{"formula": "the gas-phase dissociation PbBr2 → PbBr + Br", "xc": "CCSD(T)//ωB97X-D3(BJ)", "remark": "not checked against measurements", "bond dissociation energy at 0 K [eV]": 2.86}
{"formula": "AlCpI adsorbed on Al/Ni-terminated NiAl(110)", "xc": "RPBE//rev-vdW-DF2", "remark": "the same calculation in rev-vdW-DF2 missed its lab check; some starts fell apart, so it may be short-lived", "formation energy referenced to solid Al and gas-phase CH₄, HI and H₂ [eV]": 5.01}